r²SCAN predicts that a defect pair of a vanadium dopant on a silicon site and the hydrogen interstitial in 4H-SiC (at a cubic (k) Si lattice site, total spin moment 0 μB in the +2 charge state and 1 μB in the +1 charge state) (remark: this method missed its lab check) has a (2+/+) level relative to the valence band maximum of 0.55 eV and a (2+/+) level's depth below the conduction band minimum of 2.06 eV.

dielectric-dependent range-separated hybrid r2SCAN gives Y adsorbed on free-standing monolayer 1T-PtSe2 (remark: a charge is only barely stable; such values missed their lab check) a (2+/+) level relative to the valence band maximum of 0.07 eV, a (2+/+) level's depth below the conduction band minimum of 2.40 eV and a position of the +2/+1 defect transition level relative to E_vac of -6.37 eV.

HSE gives a rhenium dopant on a gallium site in ordered Ga0.75Al0.25P [P-43m, #215] (alloy with an ordered atomic arrangement) (remark: spin-orbit coupling matters here, and is left out; less sure for a partly filled d or f shell; a charge may not be stable) a (2+/+) level relative to the valence band maximum of 0.03 eV and a (2+/+) level's depth below the conduction band minimum of 2.25 eV.

HSE gives a tantalum dopant on a zinc site in ordered Mg0.25Zn0.75Se [P-43m, #215] (alloy with an ordered atomic arrangement) (remark: spin-orbit coupling matters here, and is left out; less sure for a partly filled d or f shell; the host's gap may be too narrow) a (3+/2+) level relative to the valence band maximum of 0.51 eV, a (3+/2+) level's depth below the conduction band minimum of 2.13 eV, a (2+/+) level relative to the valence band maximum of 1.10 eV, a (2+/+) level's depth below the conduction band minimum of 1.54 eV, a (+/0) level relative to the valence band maximum of 2.61 eV and a (+/0) level's depth below the conduction band minimum of 0.03 eV.

G₀W₀@r2SCAN + r2SCAN+rVV10 relaxation energies predicts that the nickel interstitial in ordered InAs0.25P0.75 [P-43m, #215] (alloy with an ordered atomic arrangement) (remark: a lower state may be missing; less sure for a partly filled d or f shell; not converged with the cell's size; not checked against measurements) has a (+/0) level relative to the valence band maximum of 0.71 eV.

r²SCAN gives a defect pair of a boron dopant on a silicon site and a phosphorus dopant on a silicon site in α-quartz SiO2 [P3221, #154] (overall spin moment 1 μB when the defect charge is -1, 0 μB when it is -2, metastable arrangement when it is -2) (remark: one charge is never the lowest (negative U); the pair isn't bound at some charges; this method missed its lab check) a (-/2-) level relative to the valence band maximum of 5.52 eV and a (-/2-) level's depth below the conduction band minimum of 1.09 eV.

r²SCAN predicts that a niobium dopant on a silicon site in zinc-blende Si0.5Ge0.5 (ordered alloy, ground-state structure in each charge state) (remark: not checked against measurements) has a (0/-) level relative to the valence band maximum of 0.24 eV, a shift per unit pressure of the (0/-1) defect level measured from the valence band edge, E_T − E_V of 2 meV/GPa and a pressure coefficient of the depth of the (0/-1) charge transition level below the conduction band edge of -19 meV/GPa.

HSE predicts that a defect pair of substitutional arsenic and substitutional tellurium in Si (overall spin moment 1 μB when the defect charge is +2, 0 μB when it is +1) (remark: it has rearranged away from the named sites; the pair isn't bound at some charges) has a (2+/+) level relative to the valence band maximum of 0.07 eV and a (2+/+) level's depth below the conduction band minimum of 1.07 eV.

HSE predicts that Ge on Zn's site in Zn4SeS3 [P-43m] (an ordered alloy) (remark: the host's gap may be too narrow) has a (2+/0) level relative to the valence band maximum of 1.46 eV and a (2+/0) level's depth below the conduction band minimum of 1.57 eV.

DD-r2SCAN gives Ga on In's site in bixbyite In2O3 [Ia-3] (in its lowest form at each charge) (remark: not checked against measurements) a (+/0) level relative to the valence band maximum of 0.71 eV, a shift per unit pressure of the (+1/0) defect level measured from the valence band edge, E_T − E_V of -15 meV/GPa and a pressure coefficient of the depth of the (+1/0) charge transition level below the conduction band edge of 50 meV/GPa.

HSE gives a cobalt dopant on a lanthanum site in hexagonal La2O3 (remark: less sure for a partly filled d or f shell; r2SCAN misplaces the host's 4f levels; the host's gap may be too narrow; this method missed its lab check) a (3+/+) level relative to the valence band maximum of 0.93 eV, a (3+/+) level's depth below the conduction band minimum of 4.30 eV, a (+/0) level relative to the valence band maximum of 0.99 eV, a (+/0) level's depth below the conduction band minimum of 4.25 eV, a (0/-) level relative to the valence band maximum of 2.10 eV and a (0/-) level's depth below the conduction band minimum of 3.14 eV.

G₀W₀@r2SCAN + r2SCAN relaxation energies gives a tin dopant on a phosphorus site in ordered In0.5Al0.5P [P-4m2, #115] (remark: a charge may not be stable; not converged with the cell's size; not checked against measurements) a (2+/+) level relative to the valence band maximum of 0.02 eV.

HISS gives the germanium vacancy in quartz-type GeO2 (overall spin moment 1 μB when the defect charge is -3, 0 μB when it is -4) (remark: one charge is never the lowest (negative U); an unsure charge correction; this method missed its lab check) a (3-/4-) level relative to the valence band maximum of 5.08 eV and a (3-/4-) level's depth below the conduction band minimum of 1.83 eV.

DD-RSH-CAM gives the arsenic interstitial in ZnTe (zinc telluride) (remark: a lower state may be missing; spin-orbit coupling matters here, and is left out; this method missed its lab check) a (+/-) level relative to the valence band maximum of 1.28 eV and a (+/-) level's depth below the conduction band minimum of 1.52 eV.

r2SCAN+rVV10 with HSE06 band edges predicts that the arsenic interstitial in B1 PbS (remark: a lower state may be missing; spin-orbit coupling matters here, and is left out; this method missed its lab check) has a (+/-) level relative to the valence band maximum of 0.42 eV and a (+/-) level's depth below the conduction band minimum of 0.38 eV.

r²SCAN predicts that the ruthenium interstitial in GaAs (gallium arsenide) (overall spin moment 0 μB when the defect charge is +2, 1 μB when it is +1) (remark: this method missed its lab check) has a (2+/+) level relative to the valence band maximum of 0.11 eV and a (2+/+) level's depth below the conduction band minimum of 0.85 eV.

DD-r2SCAN gives Si on Hf's site next to W on Hf's site in monoclinic HfO2 [P21/c] (net spin 2 μB at charge 0 and 1 μB at charge -1, in a metastable form at charge 0) (remark: may be a broken-symmetry spin state) a (0/-) level relative to the valence band maximum of 4.05 eV and a (0/-) level's depth below the conduction band minimum of 2.53 eV.

HSE predicts that a platinum dopant on a zinc site in ordered Mg0.5Zn0.5O [Pmc21, #26] (alloy with an ordered atomic arrangement) (remark: spin-orbit coupling matters here, and is left out; less sure for a partly filled d or f shell; a charge may not be stable; the host's gap may be too narrow) has a (-/2-) level relative to the valence band maximum of 3.74 eV and a (-/2-) level's depth below the conduction band minimum of 0.13 eV.

r2SCAN+rVV10 with HSE06 band edges gives a palladium dopant on a gallium site in ordered Ga0.5Al0.5Sb [P-4m2, #115] (alloy with an ordered atomic arrangement) (remark: spin-orbit coupling matters here, and is left out; less sure for a partly filled d or f shell; a charge may not be stable; a lower state may be missing) a (-/2-) level relative to the valence band maximum of 0.91 eV and a (-/2-) level's depth below the conduction band minimum of 0.18 eV.

r2SCAN+rVV10 on r2SCAN geometries predicts that Rh_i in amorphous TeO2 (cell average, taking the minimum-energy configuration from each cell) (remark: not checked against measurements; a learned potential made the glass) has a (3+/+) level relative to the valence band maximum of 1.18 eV and a (+/-) level relative to the valence band maximum of 1.57 eV.

DD-RSH-CAM gives the palladium interstitial in inverse spinel Zn2SnO4 [P4122, #91] (remark: a lower state may be missing; less sure for a partly filled d or f shell; the host's gap may be too wide; this method missed its lab check) a (4+/3+) level relative to the valence band maximum of 1.41 eV, a (4+/3+) level's depth below the conduction band minimum of 3.37 eV, a (3+/2+) level relative to the valence band maximum of 1.88 eV, a (3+/2+) level's depth below the conduction band minimum of 2.90 eV, a (2+/+) level relative to the valence band maximum of 3.30 eV and a (2+/+) level's depth below the conduction band minimum of 1.48 eV.

HSE gives N on O's site in alpha-Al2O3 [R-3c] (net spin 0 μB at charge +3 and 1 μB at charge +2) (remark: it has rearranged away from the named sites) a (3+/2+) level relative to the valence band maximum of 0.99 eV and a (3+/2+) level's depth below the conduction band minimum of 7.12 eV.

DD-r2SCAN predicts that a defect pair of an aluminum dopant on a zinc site and the zinc vacancy in ZnSe (zinc selenide) (minimum-energy configuration at every charge state) (remark: not checked against measurements) has a (0/-) level relative to the valence band maximum of 0.53 eV, a shift per unit pressure of the (0/-1) defect level measured from the valence band edge, E_T − E_V of -23 meV/GPa and a pressure coefficient of the depth of the (0/-1) charge transition level below the conduction band edge of 93 meV/GPa.

HSE06 on r2SCAN geometries predicts that an added Be atom in a-SiN:H (H content 20 at.%) (cell average, taking the minimum-energy configuration from each cell) (remark: not checked against measurements; the glass is a bond-switching model; the guest binds to a flaw of the glass in some cells) has a (2+/0) level relative to the valence band maximum of 1.76 eV.